DFT results

Task: estimate the HSE06 result for a tellurium atom occupying an oxygen lattice site in monoclinic HfO2 (#14) (on the O site with 3 Hf neighbours at a mean 2.08 Å, net spin 1 μB at charge +3 and 0 μB at charge +2, in a metastable form at charge +3) (remark: it has rearranged away from the named sites; one charge is never the lowest (negative U); such values missed their lab check).
Answer: photoluminescence linewidth at 0 K for recombination of a conduction-band electron with the defect in charge state +3 0.52 eV

Q: What does HSE06 give for a native oxygen interstitial in alpha-quartz SiO2 (net spin 1 μB at charge -1 and 0 μB at charge -2, in a metastable form at charge -1) (remark: such values missed their lab check)?
A: The photoluminescence linewidth at 0 K for recombination of a conduction-band electron with the defect in charge state -1 is 0.72 eV and the PL FWHM (0 K, hole capture, initial charge -2) is 0.64 eV.

Q: What does HISS give for a nitrogen–silicon divacancy in beta-Si3N4 (on the N site with 3 Si neighbours at a mean 1.73 Å, net spin 1 μB at charge -2 and 0 μB at charge -3) (remark: one charge is never the lowest (negative U); such values missed their lab check)?
A: The photoluminescence linewidth at 0 K for recombination of a conduction-band electron with the defect in charge state -2 is 0.66 eV and the PL FWHM (0 K, hole capture, initial charge -3) is 0.59 eV.

Task: estimate the HSE06 result for Se on Si's site in diamond cubic Si (Fd-3m) (net spin 1 μB at charge +1 and 0 μB at charge 0) (remark: such values missed their lab check).
Answer: photoluminescence linewidth at 0 K for recombination of a conduction-band electron with the defect in charge state +1 0.06 eV and PL FWHM (0 K, hole capture, initial charge 0) 0.06 eV

Task: estimate the HSE06 result for a phosphorus atom occupying an aluminum lattice site in alpha-Al2O3 (net spin 1 μB at charge -3 and 0 μB at charge -4) (remark: one charge is never the lowest (negative U); an unsure charge correction; such values missed their lab check).
Answer: PL FWHM (0 K, hole capture, initial charge -4) 0.68 eV

Q: What does DD-r2SCAN give for a tellurium atom occupying an oxygen lattice site in monoclinic Ga2O3 (on the O site with 3 Ga neighbours at a mean 1.91 Å, net spin 1 μB at charge +5 and 0 μB at charge +4) (remark: it has rearranged away from the named sites; one charge is never the lowest (negative U); the same atoms are lower as another defect; an unsure charge correction; such values missed their lab check)?
A: The photoluminescence linewidth at 0 K for recombination of a conduction-band electron with the defect in charge state +5 is 0.50 eV.

Task: estimate the HSE06 result for a rhodium atom occupying a gallium lattice site in wurtzite GaN (net spin 0 μB at charge +2 and 1 μB at charge +1) (remark: such values missed their lab check).
Answer: photoluminescence linewidth at 0 K for recombination of a conduction-band electron with the defect in charge state +2 0.44 eV

Q: What does HISS give for a cobalt atom occupying a silicon lattice site in 4H-SiC (#186) (on the hexagonal site of Si, net spin 3 μB at charge 0 and 4 μB at charge -1, in a metastable form at charge 0) (remark: the spin is unsure; such values missed their lab check)?
A: The photoluminescence linewidth at 0 K for recombination of a conduction-band electron with the defect in charge state 0 is 0.36 eV and the PL FWHM (0 K, hole capture, initial charge -1) is 0.34 eV.

Q: What does HSE06 give for a vacancy of Zr in HfZrO4 (Pc) (net spin 1 μB at charge -1 and 0 μB at charge -2) (remark: such values missed their lab check)?
A: The photoluminescence linewidth at 0 K for recombination of a conduction-band electron with the defect in charge state -1 is 0.62 eV.

Task: estimate the r²SCAN result for a vacancy of O in cubic Y2O3 (Ia-3) (net spin 0 μB at charge +2 and 1 μB at charge +1) (remark: the host also self-traps holes; such values missed their lab check).
Answer: PL FWHM (0 K, hole capture, initial charge +1) 0.47 eV